Simulation summary

* ZnO:Ge (P63mc, [Ge] = 1.2×10²¹ cm⁻³, 2.78% of Zn sites), ordered neutral dopants, r2SCAN lattice parameters of the pristine host, site symmetry 3m, spin-orbit coupling neglected: TASK on r2SCAN geometries (remark: the same calculation in HSE06 missed its lab check; another form is close in energy, and other methods may prefer it) c-axis optical effective mass of the undoped host at the same electron density in the rigid-band approximation 0.528 m_e, in-plane (⊥ c) electron optical mass for the rigid-band host at equal carrier concentration 0.550 m_e
* InN (space group P63mc) with 1.39% Sn occupancy of the In sites (4.5×10²⁰ Sn atoms per cm³), periodic charge-neutral doping, pristine r2SCAN lattice constants, SOC not included: TASK on r2SCAN geometries (remark: the same calculation in HSE06 missed its lab check) c-axis optical effective mass of the undoped host at the same electron density in the rigid-band approximation 0.288 m_e, in-plane (⊥ c) electron optical mass for the rigid-band host at equal carrier concentration 0.318 m_e
* fluorine-doped GeO₂ in the rutile (P42/mnm) structure (F on 2.08% of O sites, 1.5×10²¹ F atoms per cm³), periodic charge-neutral doping, pristine r2SCAN lattice constants, SOC not included: TASK on r2SCAN geometries (remark: the same calculation in HSE06 missed its lab check) c-axis optical effective mass of the undoped host at the same electron density in the rigid-band approximation 0.444 m_e, in-plane (⊥ c) electron optical mass for the rigid-band host at equal carrier concentration 0.533 m_e
* Sb-substituted rutile GeO₂ (P42/mnm) ([Sb] = 7.5×10²⁰ cm⁻³, 2.08% of Ge sites), periodic charge-neutral doping, pristine r2SCAN lattice constants, SOC not included: DFT-r2SCAN (remark: the same calculation in HSE06 missed its lab check) c-axis optical effective mass of the undoped host at the same electron density in the rigid-band approximation 0.357 m_e, in-plane (⊥ c) electron optical mass for the rigid-band host at equal carrier concentration 0.447 m_e